First-principles data

Q: What does r²SCAN give for LaTiPt2Al [No. 119]?
A: The La 5d contribution to N(EF) in states per eV per La atom is 0.91, the La 4f contribution to N(EF) in states per eV per La atom is 0.12, the Ti 3d contribution to N(EF) in states per eV per Ti atom is 1.90, the Pt 5d contribution to N(EF) in states per eV per Pt atom is 0.29 and the Al 3p contribution to N(EF) in states per eV per Al atom is 0.62.

Q: What does r²SCAN give for Ni2FeAl [Fm-3m]?
A: The Ni 3d contribution to N(EF) in states per eV per Ni atom is 0.92, the Fe 3d contribution to N(EF) in states per eV per Fe atom is 1.33 and the Al 3p contribution to N(EF) in states per eV per Al atom is 0.38.

Task: estimate the r²SCAN result for TiIr4Zn2Sn [No. 123].
Answer: Ti 3d contribution to N(EF) in states per eV per Ti atom 0.25, Ir 5d contribution to N(EF) in states per eV per Ir atom 0.25, Zn 3d contribution to N(EF) in states per eV per Zn atom 0.007, Sn 5s contribution to N(EF) in states per eV per Sn atom 0.037 and Sn 5p contribution to N(EF) in states per eV per Sn atom 0.099

Task: estimate the r²SCAN result for Zr2NbGe6 [C222].
Answer: Zr 4d contribution to N(EF) in states per eV per Zr atom 0.51, Nb 4d contribution to N(EF) in states per eV per Nb atom 0.59, Ge 4s contribution to N(EF) in states per eV per Ge atom 0.018 and Ge 4p contribution to N(EF) in states per eV per Ge atom 0.13

Task: estimate the r²SCAN result for Ti6In2S [No. 189].
Answer: Ti 3d contribution to N(EF) in states per eV per Ti atom 0.87, In 5s contribution to N(EF) in states per eV per In atom 0.012, In 5p contribution to N(EF) in states per eV per In atom 0.17 and S 3p contribution to N(EF) in states per eV per S atom 0.016

Task: estimate the r2SCAN+rVV10 result for AcSbS [No. 129].
Answer: Ac 6d contribution to N(EF) in states per eV per Ac atom 0.023, Ac 5f contribution to N(EF) in states per eV per Ac atom 0.014, Sb 5s contribution to N(EF) in states per eV per Sb atom 0.028, Sb 5p contribution to N(EF) in states per eV per Sb atom 0.18 and S 3p contribution to N(EF) in states per eV per S atom 0.006

Task: estimate the r²SCAN result for BaMg2Ni9 [No. 166].
Answer: Ba 5d contribution to N(EF) in states per eV per Ba atom 0.34 and Ni 3d contribution to N(EF) in states per eV per Ni atom 0.89

Q: What does r²SCAN give for LaNb2N4 [No. 63]?
A: The La 5d contribution to N(EF) in states per eV per La atom is 0.040, the La 4f contribution to N(EF) in states per eV per La atom is 0.061, the Nb 4d contribution to N(EF) in states per eV per Nb atom is 0.45 and the N 2p contribution to N(EF) in states per eV per N atom is 0.080.

Q: What does r²SCAN give for BiPdSe [P3m1]?
A: The Bi 6s contribution to N(EF) in states per eV per Bi atom is 0.032, the Bi 6p contribution to N(EF) in states per eV per Bi atom is 0.39, the Pd 4d contribution to N(EF) in states per eV per Pd atom is 0.21 and the Se 4p contribution to N(EF) in states per eV per Se atom is 0.54.

Task: estimate the r²SCAN result for Cu3V4S8 [No. 8].
Answer: Cu 3d contribution to N(EF) in states per eV per Cu atom 0.098, V 3d contribution to N(EF) in states per eV per V atom 0.52 and S 3p contribution to N(EF) in states per eV per S atom 0.090

Q: What does r²SCAN give for Ba4Pt3Au [No. 25]?
A: The Ba 5d contribution to N(EF) in states per eV per Ba atom is 0.33, the Pt 5d contribution to N(EF) in states per eV per Pt atom is 0.062 and the Au 5d contribution to N(EF) in states per eV per Au atom is 0.023.

Q: What does r²SCAN give for YZr2Cu [Immm]?
A: The Y 4d contribution to N(EF) in states per eV per Y atom is 0.68, the Zr 4d contribution to N(EF) in states per eV per Zr atom is 1.06 and the Cu 3d contribution to N(EF) in states per eV per Cu atom is 0.15.

Task: estimate the r²SCAN result for La2Pt4P3 [No. 119].
Answer: La 5d contribution to N(EF) in states per eV per La atom 0.46, La 4f contribution to N(EF) in states per eV per La atom 0.067, Pt 5d contribution to N(EF) in states per eV per Pt atom 0.13 and P 3p contribution to N(EF) in states per eV per P atom 0.14

Q: What does r²SCAN give for Sc6RuAl3 [No. 11]?
A: The Sc 3d contribution to N(EF) in states per eV per Sc atom is 0.70, the Ru 4d contribution to N(EF) in states per eV per Ru atom is 0.15 and the Al 3p contribution to N(EF) in states per eV per Al atom is 0.23.

Q: What does r2SCAN+rVV10 give for NiVTe2 [No. 53]?
A: The Ni 3d contribution to N(EF) in states per eV per Ni atom is 0.22, the V 3d contribution to N(EF) in states per eV per V atom is 0.34, the Te 5s contribution to N(EF) in states per eV per Te atom is 0.004 and the Te 5p contribution to N(EF) in states per eV per Te atom is 0.11.

Q: What does r²SCAN give for CrAu8 [I4/mmm]?
A: The Cr 3d contribution to N(EF) in states per eV per Cr atom is 0.29 and the Au 5d contribution to N(EF) in states per eV per Au atom is 0.090.